When the reaction CH3C(C)C(C)CH3* + O* → CH3C(C)C(C)CH2* + OH* on the Ru(10-11) surface is calculated with rev-vdW-DF2 (remark: this method missed its lab check), the ΔE‡ from the separately adsorbed reactants is 1.10 eV.

We ran optB88-vdW//rev-vdW-DF2 on the reaction CHCHCHC* + O* → CCHCHC* + OH* on the Ir(111) surface (remark: the same calculation in rev-vdW-DF2 missed its lab check) and found that its ΔE‡ from the separately adsorbed reactants is 1.51 eV.

We ran r2SCAN+rVV10//rev-vdW-DF2 on the reaction Rh(MeCp)* + O* → Rh(cyclo[C(CH2)CHCHCHCH])* + OH* on Rh(111) (remark: the same calculation in rev-vdW-DF2 missed its lab check; the barrier may be too low, as DFT didn't follow the whole path; the slab's lower magnetic state isn't used) and found that its ΔE‡ from the separately adsorbed reactants is 1.13 eV.

When the reaction CH3CCHCCH* + O* → CH2CCHCCH* + OH* on Mo(321) is calculated with r2SCAN+rVV10//rev-vdW-DF2 (remark: the same calculation in rev-vdW-DF2 missed its lab check), the ΔE‡ from the separately adsorbed reactants is 1.64 eV.